crystal	system	theory	remark	energy of the quartet relative to the doublet [kJ/mol]
gaseous Ir((CH3)3CNH)F5	-	r2SCAN-D4//ωB97X-D3(BJ)	spin-contaminated; strong spin-orbit coupling is left out	2.1
gaseous CoCp2	-	ωB97M(2)//PBE0-D3(BJ)	a ground state's spin is unsure	133.3
gaseous Ni(CH3N(CH3)CH2CH(CH2)O)(dmap)	dmap: 1-dimethylamino-2-propoxide	ωB97M-V//ωB97X-D3(BJ)	-	15.7
gaseous Zr(NMe2)	-	PBE0-D3(BJ)	a ground state's spin is unsure	-1.0
gaseous ZrMe	-	ωB97M-V//PBE0-D3(BJ)	a ground state's spin is unsure	11.6
gaseous Co(dmae)2	dmae: 2-dimethylaminoethoxo	ωB97M(2)//PBE0-D3(BJ)	-	68.8
gaseous Co(NH2NH)Cp	-	PW6B95-D3(BJ)//ωB97X-D3(BJ)	-	22.4
gaseous Ta(NMe2)2	-	ωB97M(2)//PBE0-D3(BJ)	-	28.6